{"compound": "Dy-substituted polar orthorhombic HfO2 with Dy on 12.5% of cation sites and 3.12% of the O sites vacant to compensate it", "system": "fully relaxed, one Hf28Dy4O62 special quasirandom structure (SQS), single-domain, x_1 along the long axis and x_3 along P, with P referenced to fluorite", "method": "DFT (LDA)", "remark": "not checked against measurements", "piezoelectric strain coefficient d33 [pm/V]": -1.8, "piezoelectric strain coefficient d31 [pm/V]": 3.2, "piezoelectric strain coefficient d32 [pm/V]": -3.1, "piezoelectric strain coefficient d15 [pm/V]": 5.3, "piezoelectric strain coefficient d24 [pm/V]": 10.6, "d33,f (clamped film, along c) [pm/V]": -1.92}
{"compound": "Ca-substituted polar orthorhombic ZrO2 with Ca on 9.38% of cation sites and 4.69% of the O sites vacant to compensate it", "system": "fully relaxed, one Zr29Ca3O61 special quasirandom structure (SQS), single-domain, x_1 along the long axis and x_3 along P, with P referenced to fluorite", "method": "r2SCAN+rVV10", "remark": "not checked against measurements; the polar phase is strongly distorted; uncertain, as one strain is very soft; functionals disagree widely", "piezoelectric strain coefficient d33 [pm/V]": -1.5}
{"compound": "w-Al0.75Sc0.25N:La with La at 8.33% of cation sites", "system": "zero stress, one Al32Sc12La4N48 special quasirandom structure (SQS), single-domain", "method": "DFT (r2SCAN)", "remark": "the same calculation in r2SCAN+rVV10 missed its lab check", "piezoelectric strain coefficient d33 [pm/V]": 15.3, "piezoelectric strain coefficient d31 [pm/V]": -5.9, "piezoelectric strain coefficient d15 [pm/V]": -5.0, "d33,f (clamped film, along c) [pm/V]": 9.45}
{"compound": "wurtzite GaN co-doped with Zn (12.5% of cation sites) and Ti (12.5% of cation sites)", "system": "zero stress, one Ga36Zn6Ti6N48 special quasirandom structure (SQS), single-domain", "method": "DFT (r2SCAN)", "remark": "the same calculation in r2SCAN+rVV10 missed its lab check", "piezoelectric strain coefficient d33 [pm/V]": 3.9, "piezoelectric strain coefficient d31 [pm/V]": -1.8, "piezoelectric strain coefficient d15 [pm/V]": -2.5, "d33,f (clamped film, along c) [pm/V]": 2.73}
{"compound": "wurtzite Al0.67Sc0.33N with Hf on 12.5% of the cation sites and compensating vacancies on 4.17% of the cation sites", "system": "stress-free, one quasi-random Al24Sc16Hf6N48 cell, single domain", "method": "DFT (PBEsol)", "remark": "the same calculation in r2SCAN+rVV10 missed its lab check; functionals disagree widely", "piezoelectric strain coefficient d33 [pm/V]": 83.3, "d33,f (clamped film, along c) [pm/V]": 29.15}
{"compound": "polar orthorhombic (Pca21) Hf0.5Zr0.5O2 with Sm on 12.5% of the cation sites and compensating vacancies on 3.12% of the O sites", "system": "stress-free, one quasi-random Hf14Zr14Sm4O62 cell, single domain, axis 1 the long one and 3 along the polarization as counted from fluorite", "method": "r2SCAN+rVV10", "remark": "not checked against measurements; the polar phase is strongly distorted; functionals disagree widely", "piezoelectric strain coefficient d33 [pm/V]": 0.6, "d33,f (clamped film, along c) [pm/V]": 0.22}
{"compound": "Hf0.5Zr0.5O2 (polar orthorhombic, No. 29) doped with Ge and Ti on 6.25% and 6.25% of the cation sites respectively", "system": "fully relaxed, one Hf14Zr14Ge2Ti2O64 special quasirandom structure (SQS), single-domain, x_1 along the long axis and x_3 along P, with P referenced to fluorite", "method": "DFT (LDA)", "remark": "not checked against measurements; uncertain, as one strain is very soft; functionals disagree widely", "piezoelectric strain coefficient d33 [pm/V]": -3.4}
{"compound": "w-AlN:La with La at 16.7% of cation sites", "system": "zero stress, one Al40La8N48 special quasirandom structure (SQS), single-domain", "method": "hybrid DFT (HSE06)", "remark": "the same calculation in r2SCAN+rVV10 missed its lab check", "piezoelectric strain coefficient d33 [pm/V]": 5.9, "piezoelectric strain coefficient d31 [pm/V]": -2.9, "piezoelectric strain coefficient d15 [pm/V]": -6.7, "d33,f (clamped film, along c) [pm/V]": 3.88}
{"compound": "Hf0.5Zr0.5O2 in the polar orthorhombic Pca2_1 structure with Al replacing 6.25% and Ga replacing 6.25% of the cations, charge-balanced by vacancies on 3.12% of the O sites", "system": "fully relaxed, one Hf14Zr14Al2Ga2O62 special quasirandom structure (SQS), single-domain, x_1 along the long axis and x_3 along P, with P referenced to fluorite", "method": "DFT (r2SCAN)", "remark": "not checked against measurements; the polar phase is strongly distorted", "piezoelectric strain coefficient d33 [pm/V]": -2.2, "piezoelectric strain coefficient d31 [pm/V]": -3.9, "piezoelectric strain coefficient d32 [pm/V]": -1.9, "piezoelectric strain coefficient d15 [pm/V]": -4.0, "piezoelectric strain coefficient d24 [pm/V]": 10.0, "d33,f (clamped film, along c) [pm/V]": -3.79}
{"compound": "polar orthorhombic (Pca21) HfO2 with Y on 12.5% of the cation sites and compensating vacancies on 3.12% of the O sites", "system": "stress-free, one quasi-random Hf28Y4O62 cell, single domain, axis 1 the long one and 3 along the polarization as counted from fluorite", "method": "r2SCAN+rVV10", "remark": "not checked against measurements", "piezoelectric strain coefficient d33 [pm/V]": -1.1, "piezoelectric strain coefficient d31 [pm/V]": 2.4, "piezoelectric strain coefficient d32 [pm/V]": -3.3, "piezoelectric strain coefficient d15 [pm/V]": 4.5, "piezoelectric strain coefficient d24 [pm/V]": 8.3, "d33,f (clamped film, along c) [pm/V]": -1.59}
{"compound": "w-Ga0.75Sc0.25N:In with In at 16.7% of cation sites", "system": "zero stress, one Ga28Sc12In8N48 special quasirandom structure (SQS), single-domain", "method": "DFT (LDA)", "remark": "the same calculation in r2SCAN+rVV10 missed its lab check", "piezoelectric strain coefficient d33 [pm/V]": 10.5, "piezoelectric strain coefficient d31 [pm/V]": -4.4, "piezoelectric strain coefficient d15 [pm/V]": -4.4, "d33,f (clamped film, along c) [pm/V]": 6.16}
{"compound": "HfO2 in the polar orthorhombic Pca2_1 structure with Gd replacing 6.25% and Si replacing 3.12% of the cations, charge-balanced by vacancies on 1.56% of the O sites", "system": "fully relaxed, one Hf29Gd2SiO63 special quasirandom structure (SQS), single-domain, x_1 along the long axis and x_3 along P, with P referenced to fluorite", "method": "hybrid DFT (HSE06)", "remark": "not checked against measurements", "piezoelectric strain coefficient d33 [pm/V]": -1.0, "piezoelectric strain coefficient d31 [pm/V]": -2.5, "piezoelectric strain coefficient d32 [pm/V]": -1.4, "piezoelectric strain coefficient d15 [pm/V]": -0.5, "piezoelectric strain coefficient d24 [pm/V]": 7.9, "d33,f (clamped film, along c) [pm/V]": -2.10}
{"compound": "wurtzite AlN co-doped with Zn (6.25% of cation sites) and Mo (2.08% of cation sites)", "system": "zero stress, one Al44Zn3MoN48 special quasirandom structure (SQS), single-domain", "method": "DFT (PBEsol)", "remark": "the same calculation in r2SCAN+rVV10 missed its lab check", "piezoelectric strain coefficient d33 [pm/V]": 6.9, "piezoelectric strain coefficient d31 [pm/V]": -2.8, "piezoelectric strain coefficient d15 [pm/V]": -3.1, "d33,f (clamped film, along c) [pm/V]": 5.07}
{"compound": "wurtzite Al0.75Sc0.25N in which Zn replaces 18.8% of the cations and 6.25% of the N sites are left vacant for charge compensation", "system": "zero stress, one Al27Sc12Zn9N45 special quasirandom structure (SQS), single-domain", "method": "DFT (LDA)", "remark": "the same calculation in r2SCAN+rVV10 missed its lab check", "piezoelectric strain coefficient d33 [pm/V]": 26.3, "piezoelectric strain coefficient d31 [pm/V]": -9.1, "piezoelectric strain coefficient d15 [pm/V]": -2.9, "d33,f (clamped film, along c) [pm/V]": 14.14}
{"compound": "wurtzite AlN with Ca on 25% of the cation sites and Ta on 12.5% of the cation sites", "system": "stress-free, one quasi-random Al30Ca12Ta6N48 cell, single domain", "method": "DFT (PBEsol)", "remark": "the same calculation in r2SCAN+rVV10 missed its lab check", "piezoelectric strain coefficient d33 [pm/V]": 31.4, "piezoelectric strain coefficient d31 [pm/V]": -9.8, "piezoelectric strain coefficient d15 [pm/V]": -4.7, "d33,f (clamped film, along c) [pm/V]": 17.53}
{"compound": "w-ZnO:Cd with Cd at 33.3% of cation sites", "system": "zero stress, one Zn32Cd16O48 special quasirandom structure (SQS), single-domain", "method": "DFT (r2SCAN)", "remark": "the same calculation in r2SCAN+rVV10 missed its lab check", "piezoelectric strain coefficient d33 [pm/V]": 19.2, "piezoelectric strain coefficient d31 [pm/V]": -9.1, "piezoelectric strain coefficient d15 [pm/V]": -17.8, "d33,f (clamped film, along c) [pm/V]": 8.09}
{"compound": "Nd-substituted polar orthorhombic HfO2 with Nd on 12.5% of cation sites and 3.12% of the O sites vacant to compensate it", "system": "fully relaxed, one Hf28Nd4O62 special quasirandom structure (SQS), single-domain, x_1 along the long axis and x_3 along P, with P referenced to fluorite", "method": "r2SCAN+rVV10", "remark": "not checked against measurements; the polar phase is strongly distorted", "piezoelectric strain coefficient d33 [pm/V]": -0.6, "piezoelectric strain coefficient d31 [pm/V]": 0.2, "piezoelectric strain coefficient d32 [pm/V]": -1.2, "piezoelectric strain coefficient d15 [pm/V]": 3.9, "piezoelectric strain coefficient d24 [pm/V]": 8.5, "d33,f (clamped film, along c) [pm/V]": -0.98}
{"compound": "wurtzite AlN co-doped with Mg (4.17% of cation sites) and Hf (4.17% of cation sites)", "system": "zero stress, one Al44Mg2Hf2N48 special quasirandom structure (SQS), single-domain", "method": "hybrid DFT (HSE06)", "remark": "the same calculation in r2SCAN+rVV10 missed its lab check", "piezoelectric strain coefficient d33 [pm/V]": 7.0, "piezoelectric strain coefficient d31 [pm/V]": -2.8, "piezoelectric strain coefficient d15 [pm/V]": -2.7, "d33,f (clamped film, along c) [pm/V]": 5.12}
{"compound": "wurtzite Al0.67Sc0.33N in which Mg replaces 18.8% of the cations and 6.25% of the N sites are left vacant for charge compensation", "system": "zero stress, one Al23Sc16Mg9N45 special quasirandom structure (SQS), single-domain", "method": "hybrid DFT (HSE06)", "remark": "the same calculation in r2SCAN+rVV10 missed its lab check", "piezoelectric strain coefficient d33 [pm/V]": 67.1, "piezoelectric strain coefficient d31 [pm/V]": -20.2, "piezoelectric strain coefficient d15 [pm/V]": -1.9, "d33,f (clamped film, along c) [pm/V]": 29.51}
{"compound": "wurtzite AlN co-doped with Zn (8.33% of cation sites) and Hf (8.33% of cation sites)", "system": "zero stress, one Al40Zn4Hf4N48 special quasirandom structure (SQS), single-domain", "method": "DFT (PBEsol)", "remark": "the same calculation in r2SCAN+rVV10 missed its lab check", "piezoelectric strain coefficient d33 [pm/V]": 9.1, "piezoelectric strain coefficient d31 [pm/V]": -3.7, "piezoelectric strain coefficient d15 [pm/V]": -3.4, "d33,f (clamped film, along c) [pm/V]": 6.24}
{"compound": "w-GaN:Nd with Nd at 8.33% of cation sites", "system": "zero stress, one Ga44Nd4N48 special quasirandom structure (SQS), single-domain", "method": "DFT (PBEsol)", "remark": "the same calculation in r2SCAN+rVV10 missed its lab check", "piezoelectric strain coefficient d33 [pm/V]": 4.5, "piezoelectric strain coefficient d31 [pm/V]": -2.2, "piezoelectric strain coefficient d15 [pm/V]": -4.0, "d33,f (clamped film, along c) [pm/V]": 3.07}
{"compound": "wurtzite GaN co-doped with Mg (25% of cation sites) and Sn (25% of cation sites)", "system": "zero stress, one Ga24Mg12Sn12N48 special quasirandom structure (SQS), single-domain", "method": "DFT (r2SCAN)", "remark": "the same calculation in r2SCAN+rVV10 missed its lab check", "piezoelectric strain coefficient d33 [pm/V]": 5.7, "piezoelectric strain coefficient d31 [pm/V]": -2.6, "piezoelectric strain coefficient d15 [pm/V]": -4.4, "d33,f (clamped film, along c) [pm/V]": 4.06}
{"compound": "Sb-substituted polar orthorhombic ZrO2 with Sb on 6.25% of cation sites and 1.56% of the O sites vacant to compensate it", "system": "fully relaxed, one Zr30Sb2O63 special quasirandom structure (SQS), single-domain, x_1 along the long axis and x_3 along P, with P referenced to fluorite", "method": "DFT (r2SCAN)", "remark": "not checked against measurements", "piezoelectric strain coefficient d33 [pm/V]": -1.4, "piezoelectric strain coefficient d31 [pm/V]": -4.0, "piezoelectric strain coefficient d32 [pm/V]": -2.8, "piezoelectric strain coefficient d15 [pm/V]": -4.3, "piezoelectric strain coefficient d24 [pm/V]": 8.6, "d33,f (clamped film, along c) [pm/V]": -3.42}
{"compound": "wurtzite GaN co-doped with Be (12.5% of cation sites) and Sn (12.5% of cation sites)", "system": "zero stress, one Ga36Be6Sn6N48 special quasirandom structure (SQS), single-domain", "method": "DFT (PBEsol)", "remark": "the same calculation in r2SCAN+rVV10 missed its lab check", "piezoelectric strain coefficient d33 [pm/V]": 3.4, "piezoelectric strain coefficient d31 [pm/V]": -1.7, "piezoelectric strain coefficient d15 [pm/V]": -3.3, "d33,f (clamped film, along c) [pm/V]": 2.49}
{"compound": "wurtzite-type GaN containing Ti at 12.5% of cation sites and charge-balancing cation vacancies at 4.17% of cation sites", "system": "zero stress, one Ga40Ti6N48 special quasirandom structure (SQS), single-domain", "method": "DFT (r2SCAN)", "remark": "the same calculation in r2SCAN+rVV10 missed its lab check", "piezoelectric strain coefficient d33 [pm/V]": 3.8, "piezoelectric strain coefficient d31 [pm/V]": -1.5, "piezoelectric strain coefficient d15 [pm/V]": -2.6, "d33,f (clamped film, along c) [pm/V]": 2.83}
{"compound": "ZrO2 (polar orthorhombic, No. 29) doped with In and Nb on 3.12% and 3.12% of the cation sites respectively", "system": "fully relaxed, one Zr30InNbO64 special quasirandom structure (SQS), single-domain, x_1 along the long axis and x_3 along P, with P referenced to fluorite", "method": "DFT (r2SCAN)", "remark": "not checked against measurements", "piezoelectric strain coefficient d33 [pm/V]": -1.9, "piezoelectric strain coefficient d31 [pm/V]": -5.1, "piezoelectric strain coefficient d32 [pm/V]": -2.9, "piezoelectric strain coefficient d15 [pm/V]": -4.2, "piezoelectric strain coefficient d24 [pm/V]": 8.8, "d33,f (clamped film, along c) [pm/V]": -4.10}
{"compound": "HfO2 in the polar orthorhombic Pca2_1 structure with Y replacing 6.25% and Sc replacing 6.25% of the cations, charge-balanced by vacancies on 3.12% of the O sites", "system": "fully relaxed, one Hf28Y2Sc2O62 special quasirandom structure (SQS), single-domain, x_1 along the long axis and x_3 along P, with P referenced to fluorite", "method": "hybrid DFT (HSE06)", "remark": "not checked against measurements", "piezoelectric strain coefficient d33 [pm/V]": -1.2, "piezoelectric strain coefficient d31 [pm/V]": -2.2, "piezoelectric strain coefficient d32 [pm/V]": -1.8, "piezoelectric strain coefficient d15 [pm/V]": -1.5, "piezoelectric strain coefficient d24 [pm/V]": 6.2, "d33,f (clamped film, along c) [pm/V]": -2.33}
{"compound": "w-Ga0.75Sc0.25N:La with La at 2.08% of cation sites", "system": "zero stress, one Ga35Sc12LaN48 special quasirandom structure (SQS), single-domain", "method": "DFT (LDA)", "remark": "the same calculation in r2SCAN+rVV10 missed its lab check", "piezoelectric strain coefficient d33 [pm/V]": 10.4, "piezoelectric strain coefficient d31 [pm/V]": -4.2, "piezoelectric strain coefficient d15 [pm/V]": -4.5, "d33,f (clamped film, along c) [pm/V]": 6.40}
{"compound": "w-AlN:B with B at 2.08% of cation sites", "system": "zero stress, one Al47BN48 special quasirandom structure (SQS), single-domain", "method": "DFT (LDA)", "remark": "the same calculation in r2SCAN+rVV10 missed its lab check", "piezoelectric strain coefficient d33 [pm/V]": 5.8, "piezoelectric strain coefficient d31 [pm/V]": -2.4, "piezoelectric strain coefficient d15 [pm/V]": -3.0, "d33,f (clamped film, along c) [pm/V]": 4.37}
{"compound": "o-Hf0.25Zr0.75O2 (Pca2₁, polar) with 4.69% of O sites vacant and uncompensated", "system": "fully relaxed, one Zr24Hf8O61 special quasirandom structure (SQS), single-domain, x_1 along the long axis and x_3 along P, with P referenced to fluorite", "method": "hybrid DFT (HSE06)", "remark": "not checked against measurements", "piezoelectric strain coefficient d33 [pm/V]": -3.7, "piezoelectric strain coefficient d31 [pm/V]": -2.8, "piezoelectric strain coefficient d32 [pm/V]": -2.0, "piezoelectric strain coefficient d15 [pm/V]": -3.0, "piezoelectric strain coefficient d24 [pm/V]": 6.7, "d33,f (clamped film, along c) [pm/V]": -5.18}
{"compound": "w-AlN:Er with Er at 25% of cation sites", "system": "zero stress, one Al36Er12N48 special quasirandom structure (SQS), single-domain", "method": "r2SCAN+rVV10", "remark": "this method missed its lab check", "piezoelectric strain coefficient d33 [pm/V]": 12.0, "piezoelectric strain coefficient d31 [pm/V]": -5.1, "piezoelectric strain coefficient d15 [pm/V]": -4.1, "d33,f (clamped film, along c) [pm/V]": 7.29}
{"compound": "wurtzite AlN with Ca on 8.33% of the cation sites and Hf on 8.33% of the cation sites", "system": "stress-free, one quasi-random Al40Ca4Hf4N48 cell, single domain", "method": "DFT (PBEsol)", "remark": "the same calculation in r2SCAN+rVV10 missed its lab check", "piezoelectric strain coefficient d33 [pm/V]": 10.7, "piezoelectric strain coefficient d31 [pm/V]": -4.3, "piezoelectric strain coefficient d15 [pm/V]": -3.9, "d33,f (clamped film, along c) [pm/V]": 6.88}